Computed values

compound & system & theory & remark & Ga 2p core-level binding energy shift relative to the Ga average in the defect-free film [eV] \\
\hline
reduced-density amorphous InGaZnO4 (ρ = 5.53 g cm⁻³) & Ga atom (with a share of the trapped electrons; neighbours O at 1.87 and 2.03 Å; nearest metal Zn at 2.53 Å; 3.81 Å from the defect) at interstitial H (charge -1; as a hydroxyl; nearest metals Ga at 2.2 Å, Zn at 2.4 Å, In at 2.7 Å, Ga at 2.8 Å and Zn at 2.9 Å) & LAK ΔSCF on r2SCAN geometries & not checked against measurements; a learned potential made the glass; metals trap two of the electrons, and in HSE06 such forms are almost never as stable as charge +1; includes a lasting rearrangement of the glass; without the cell's charged background, about 0.2 eV higher per unit of positive charge & 0.34 \\